DFT results

Re_2 cluster adsorbed on Ir(111), lowest flat-lying form
functional: r2SCAN+rVV10
shortest intracluster Re–Re distance: 2.33 Å
shortest interatomic distance to Ir in the surface: 2.34 Å
sum of the Bader charges of the cluster atoms: 0.74 e
net spin magnetisation of the cluster by Hirshfeld partitioning: 0.0 μ_B
adhesion energy of the cluster to the support, without cluster relaxation energy (positive = attractive): 9.30 eV

rearranged form of bare C54-TiSi2(001), after adsorbing 11.5 O per nm², reaction 1/2 O2(g) → O(surface), 1.57 nm² cell
functional: RPBE//r2SCAN+rVV10
remark: not checked against measurements; a rebuilt layer, which a real surface needn't reach; r2SCAN+rVV10's magnetism here may be an artefact
mean energy of reaction for building up this coverage from zero: -3.53 eV
incremental reaction energy, averaged from 7.7 per nm² up to this coverage: -3.52 eV

zinc- and titanium-codoped wurtzite AlN, with 16.7% and 16.7% of cation sites occupied, respectively, (0001) film at +2% biaxial strain, one quasi-random Al32Zn8Ti8N48 cell, lowest unconstrained path found for polarization reversal in 48 formula units
functional: r2SCAN+rVV10
volume per cation at the transition state: 22.40 Å^3
ratio of lattice constants c/a at the transition state: 1.539
calculated bandgap energy (at the transition state): 1.0 eV

perovskite-type SrZrO3 in which hafnium replaces 2 of the zirconium atoms in 8 formula units, one quasi-random cell, stress-free, space group P21/m, pseudocubic axes a ≤ b ≤ c, single domain at 0 K and fixed strain
functional: PBEsol
remark: the same calculation in r2SCAN+rVV10 missed its lab check; its force constants are noisier than usual
average static dielectric constant: 35.9
static εr (E ∥ a): 37.4
b-axis static k value: 34.9
static relative permittivity along the c axis: 35.4

amorphous multicomponent oxide with In, Ga and Zn cations in a mole ratio of 1:3:6, Zn atom (bonded to 4 O at 1.91 to 2.01 Å), defect-free, quenched sample 8
functional: LAK on r2SCAN geometries
remark: such values missed their lab check; a learned potential made the glass; the sign means little, as η is near 1
⁶⁷Zn C_Q: -21.5 MHz

Pt2Al3 (space group P-3m1), free-standing 1.06 nm thick (01-12) film, 15 atomic layers, 300 K, current along [2-1-10]
functional: PBEsol on rescaled r2SCAN geometries
remark: not checked against measurements
ballistic conductance normalised to width: 6.56 G₀/nm
specific ballistic conductance Gb/A: 0.482 ×10¹⁵ S/m²
per-area ballistic conductance ratio (G/A)/(G/A)_bulk: 0.992
conductivity ratio σ/σ_bulk assuming equal, constant relaxation times: 0.753

amorphous multicomponent oxide with In, Ga and Zn cations in a mole ratio of 2:1:3, In atom (bonded to 6 O at 2.11 to 2.53 Å), defect-free, quenched sample 6
functional: LAK on r2SCAN geometries
remark: such values missed their lab check, which had only other elements; a learned potential made the glass
indium-115 quadrupolar coupling C_Q: 143 MHz

amorphous multicomponent oxide with In, Ga and Zn cations in a mole ratio of 3:1:1, nearest metal to an H on metal at an O vacancy holding one H (charge -1; with two electrons trapped on metals)
functional: LAK ΔSCF on r2SCAN geometries
remark: not checked against measurements; a learned potential made the glass; most sites may ionize in a larger cell; some sites include a lasting rearrangement of the glass; most sites are probably less stable than at charge +1
1σ spread of the Ga 2p core-level binding-energy shift over 5 sites where that atom is Ga: 0.25 eV
1σ spread of the In 3d core-level binding-energy shift over 11 sites where that atom is In: 0.20 eV